Simulation summary

triclinic H3P3O2Cl8 (P1) / r2SCAN+D4 / mean atomic volume: 23.9 A^3/atom
Na2Nb3Tc3Te6 (P31) / r2SCAN+rVV10 / mean atomic volume: 24.6 A^3/atom
ZnSc2Se4 spinel / r²SCAN / ion-clamped dielectric constant (r²SCAN): 8.18
O3-type sodium chromium oxide / r2SCAN+U+rVV10 / magnetization M: 0.00 μB per atom